Simulation summary

Compound  Space group  System  Theory  Result
A15 Nb3Rh  -  (001) plane strained biaxially by +1.5%, remaining dimensions unchanged  HSE  density of states N(E) averaged over approximately EF ± 0.2 eV 0.393 states/eV per atom; strain-induced change in total energy 12.56 meV/atom; average in-plane stress (σxx + σyy)/2 (tensile > 0) 7.659 GPa
Mg-Rh-Zn-Ga compound MgRh2ZnGa2  P-3m1  -  DFT-LDA  density of states N(E) averaged over approximately EF ± 0.2 eV 0.381 states/eV per atom
Mg-Ti-Ru-Ir compound MgTiRuIr  F-43m  -2% isotropic strain within the (111) plane  r²SCAN  density of states N(E) averaged over approximately EF ± 0.2 eV 0.633 states/eV per atom; mean Fermi velocity ⟨vF⟩ 4.795 10⁵ m/s; strain-induced change in total energy 12.22 meV/atom; average in-plane stress (σxx + σyy)/2 (tensile > 0) -6.931 GPa
barium copper silicide BaCuSi  P-6m2  -  r2SCAN+D3(BJ)  density of states N(E) averaged over approximately EF ± 0.2 eV 0.713 states/eV per atom; mean Fermi velocity ⟨vF⟩ 3.972 10⁵ m/s; Drude plasma energy ħω_p averaged over directions 4.334 eV; unscreened plasma energy in the basal plane 5.220 eV; Drude plasma energy ħω_p along the c axis 1.362 eV; bulk resistivity × MFP, directional mean 16.62 10⁻¹⁶ Ω m²
Mn-Pt-Ni compound MnPtNi4  Cmmm  uniaxially strained by +0.75% along [100]  r2SCAN+rVV10  density of states N(E) averaged over approximately EF ± 0.2 eV 0.723 states/eV per atom; electron spin polarization in an energy window around EF -49.82 %; largest local magnetic moment (spin contribution) 3.803 μ_B
GeSn5C2  R3m  -  HSE12s  density of states N(E) averaged over approximately EF ± 0.2 eV 0.227 states/eV per atom
Nb4Ag3  P6/mmm  -  AM05  density of states N(E) averaged over approximately EF ± 0.2 eV 0.996 states/eV per atom
La-Ni-Al compound LaNiAl2  Cmcm  -  r2SCAN+rVV10  density of states N(E) averaged over approximately EF ± 0.2 eV 0.534 states/eV per atom
Ta-Rh-Al compound TaRh2Al  P4/mmm  -  MS2  density of states N(E) averaged over approximately EF ± 0.2 eV 0.487 states/eV per atom; mean Fermi velocity ⟨vF⟩ 6.175 10⁵ m/s
Cr-Au compound CrAu3  Pm-3m  -  rSCAN  density of states N(E) averaged over approximately EF ± 0.2 eV 0.325 states/eV per atom; mean Fermi velocity ⟨vF⟩ 6.805 10⁵ m/s; electron spin polarization in an energy window around EF -17.46 %; largest local magnetic moment (spin contribution) 4.009 μ_B
Y-In compound Y2In  P63/mmc  uniaxially strained by +2.4% along [1-100]  GGA-PBEsol  density of states N(E) averaged over approximately EF ± 0.2 eV 1.345 states/eV per atom; strain-induced change in total energy 2.007 meV/atom; uniaxial stress (tension positive) 1.042 GPa
barium silver antimonide BaAg4Sb2  R-3m  -  r²SCAN  density of states N(E) averaged over approximately EF ± 0.2 eV 0.128 states/eV per atom; elastic constant C11 108.4 GPa; elastic constant C12 48.17 GPa; elastic constant C13 28.79 GPa; elastic constant C33 83.75 GPa; elastic constant C44 3.86 GPa
Nb5CN4  P-6m2  -  vdW-DF-cx  density of states N(E) averaged over approximately EF ± 0.2 eV 0.299 states/eV per atom
Nb-Ni-Au compound Nb6NiAu  Pm-3  -  BLYP  density of states N(E) averaged over approximately EF ± 0.2 eV 1.415 states/eV per atom
Cu-Pd-Zn-Ga compound CuPdZnGa  F-43m  -  r2SCAN+rVV10  density of states N(E) averaged over approximately EF ± 0.2 eV 0.263 states/eV per atom; mean Fermi velocity ⟨vF⟩ 12.24 10⁵ m/s
Sn3S3Se2Te  P3m1  using the Zr3S3Se2Te cell parameters  HSE  density of states N(E) averaged over approximately EF ± 0.2 eV 0.116 states/eV per atom